{"formula": "wurtzite-derived Mg2SbN3", "xc": "derived from the RPA on formation and cohesion (on PBEsol's orbitals)", "RPA-calculated energy of formation per atom of nitrogen [eV]": -0.92}
{"formula": "tetragonal BeSiN2", "sg": "P41212", "xc": "derived from the RPA on formation and cohesion (on PBEsol's orbitals)", "RPA-calculated energy of formation per atom of nitrogen [eV]": -2.57}
{"formula": "beta-Nb2N", "sg": "P-31m", "xc": "derived from the RPA on formation and cohesion (on PBEsol's orbitals)", "RPA-calculated energy of formation per atom of nitrogen [eV]": -2.92}
{"formula": "trigonal CaMg2N2", "sg": "P-3m1", "xc": "derived from the RPA on formation and cohesion (on PBEsol's orbitals)", "RPA-calculated energy of formation per atom of nitrogen [eV]": -2.30}
{"formula": "orthorhombic Be2PN3", "sg": "Cmc21", "xc": "derived from the RPA on formation and cohesion (on PBEsol's orbitals)", "RPA-calculated energy of formation per atom of nitrogen [eV]": -2.09}
{"formula": "SrSiN2", "sg": "I-42d", "xc": "derived from the RPA on formation and cohesion (on PBEsol's orbitals)", "RPA-calculated energy of formation per atom of nitrogen [eV]": -2.43}
{"formula": "orthorhombic Ca2PN3", "sg": "Cmce", "xc": "derived from the RPA on formation and cohesion (on PBEsol's orbitals)", "RPA-calculated energy of formation per atom of nitrogen [eV]": -2.32}
{"formula": "WC-type MoN", "sg": "P-6m2", "xc": "derived from the RPA on formation and cohesion (on PBEsol's orbitals)", "RPA-calculated energy of formation per atom of nitrogen [eV]": -0.56}
{"formula": "monoclinic CaMgVN3", "sg": "Cc", "xc": "derived from the RPA on formation and cohesion (on PBEsol's orbitals)", "RPA-calculated energy of formation per atom of nitrogen [eV]": -2.08}
{"formula": "trigonal Li5Ca3MnN6", "sg": "P31m", "xc": "derived from the RPA on formation and cohesion (on PBEsol's orbitals)", "RPA-calculated energy of formation per atom of nitrogen [eV]": -1.57}
{"formula": "monoclinic Be2NbN3", "sg": "C2/c", "xc": "derived from the RPA on formation and cohesion (on PBEsol's orbitals)", "RPA-calculated energy of formation per atom of nitrogen [eV]": -1.94}
{"formula": "Li9BN4", "sg": "P2/m", "xc": "derived from the RPA on formation and cohesion (on PBEsol's orbitals)", "RPA-calculated energy of formation per atom of nitrogen [eV]": -2.09}